{"formula": "Be₂ZnN₂", "sg": "P-3m1", "xc": "HSE06", "computed E_g (direct) [eV]": 1.94, "D_calc [g cm⁻³]": 4.46}
{"formula": "TlO", "sg": "R-3m", "xc": "r2SCAN", "computed E_g (direct) [eV]": 0.44}